Calculated properties

crystal, space group, case, theory, result
AgNb₃F₁₈, "P1̄, No. 2", ISPIN = 1, r²SCAN+rVV10, ΔE_f -2.94 eV per atom
CsLa₃Ir₃Si₁₀, "Cmcm, No. 63", -, r²SCAN, volume 20.2 Å³ per atom
AcSCl, F-43m, -, DD-r²SCANH with spin-orbit coupling, calculated band gap 5.50 eV
Cs₅LaBi₄Te₁₀, "C2/m, No. 12", -, r²SCAN+rVV10, volume 41.0 Å³ per atom
SrBi₂O₄, "P2₁/m, No. 11", -, r²SCAN+rVV10, volume 18.0 Å³ per atom
BeSiN₂, "Pmc2₁, No. 26", -, "r²SCAN, averaged at 300 K, over all directions", average hole effective mass 1.72 m₀
Fe₆Sn₂₃, "Fm3̄m, No. 225", -, r²SCAN, ΔE_f 0.24 eV per atom
Zn₇HfTaO₄N₅, "Cc, No. 9", -, r²SCAN, volume 12.5 Å³ per atom